| Compound | Space group | System | Method | Remark | Result |
|---|---|---|---|---|---|
| monoclinic HfZrGe2O8 | C2 | neutral interstitial F (F_i), periodic cell with 24 atoms | DFT (PBEsol) | doubtful: it relaxed to a cell whose proportions differ from the given one's by over 8% | total spin magnetic moment of the cell 1 Bohr magnetons; maximum site-projected spin moment 0.224 Bohr magnetons |
| tetragonal Ba2HfO4 | I4/mmm | (001) facet, d_slab = 20.3 Å | DFT (PBEsol) | - | EA 0.75 eV |
| NiAs-type platinum monobismuthide | - | - | DFT (PBE) | - | average band velocity magnitude at EF 8.813 10⁵ m/s |
| Mg4SeTe3 | P3m1 | (11-20) surface, 9.0 Å film | MACE-MPA-0+D3(BJ) (machine-learned potential) | - | surface energy γ 0.45 J/m² |
| Sc6TiAlN8 | Fm-3m | - | WC | doubtful: it includes the strain energy of another functional's geometry | ΔE_mix vs. Pm-3m Sc3AlN4 and Pm-3m Sc3TiN4 11.33 meV per atom |
| monoclinic Cu4SeSO10 | Cm | - | DFT-LDA | - | near-Fermi-level density of states (DOS, window half-width ≈ 0.4 eV) 0.451 states/eV per atom; spin polarisation near the Fermi level -5.59 %; maximum site-projected spin moment 0.214 Bohr magnetons |
| orthorhombic Ir3Pt | Pmmn | (010) facet, d_slab = 7.7 Å | DFT (PBEsol) | - | near-Fermi-level density of states (DOS, window half-width ≈ 0.2 eV) 1.364 states/eV per atom |
| CdB2ZrO6 | R-3 | - | DFT (PBE) | - | unit-cell edge length a 4.960 Å; unit-cell edge length c 15.98 Å |
| tetragonal Fe4Co | I4/m | - | DFT (PBE) | - | near-Fermi-level density of states (DOS, window half-width ≈ 0.2 eV) 0.592 states/eV per atom; spin polarisation near the Fermi level 7.91 %; maximum site-projected spin moment 2.546 Bohr magnetons |
| monoclinic LaPt3Si | Pm | neutral La vacancy (V_La), periodic cell with 30 atoms | r2SCAN meta-GGA | - | near-Fermi-level density of states (DOS, window half-width ≈ 0.4 eV) 0.380 states/eV per atom |
| tetragonal InTe | I4/mcm | (101) surface, 11.0 Å film | DFT (PBE) | - | ⟨dNN⟩ 2.906 Å; geometric slab thickness excluding atomic radii 9.667 Å; minimum nearest-neighbour distance 2.691 Å |
| WMoSi4 | Cmmm | (100) surface, 6.8 Å film | DFT (PBE) | - | E_vac − EF 4.25 eV |